First-principles data

La2Mn3Cu9P7 in P-6, (21-31) surface, ending in P over Cu2P, P and LaMnCu3 by r²SCAN → work function 3.96 eV
AsTeTi (013) in Immm, No. 71, Te-terminated, with Ti, As and Te beneath by r²SCAN → work function 5.16 eV
Gd4Ru6O19 in I23, (110) surface, ending in O over O, GdO2 (out of GdO3) and Ru by r²SCAN → work function 5.40 eV
AlLa2Ni2 (110) in C2/c, No. 15, Ni-terminated, with La beneath by r²SCAN → work function 2.95 eV
A-site-ordered perovskite Cu3LaO12Ru4 (110), terminated by half a plane of O, with 2 O and O beneath by r²SCAN → work function 5.88 eV
La5Sb3 in P63/mcm, (0001) surface, ending in 2 La over La3Sb3 by r2SCAN+rVV10 → work function 2.62 eV
AgPS (010) in Pnma, No. 62, AgPS-terminated, with AgPS beneath by r²SCAN → work function 5.26 eV
YIr3 in R-3m, (0001) surface, ending in half a plane of Ir over Y by r²SCAN → work function 2.99 eV
austenitic GaMnNi2 (111), terminated by half a plane of Mn, with Ni beneath by r²SCAN → work function 3.84 eV
BaPd2Sb2 (101) in P4/nmm, No. 129, terminated by half a plane of Ba, with PdSb beneath by r²SCAN → work function 2.93 eV
Pd16S7 in I-43m, (100) surface, ending in half a plane of Pd over 3 S by r²SCAN → work function 5.26 eV
GaMnRh2 (111) in Fm-3m, No. 225, terminated by half a plane of Rh, with Mn beneath by r²SCAN → work function 4.24 eV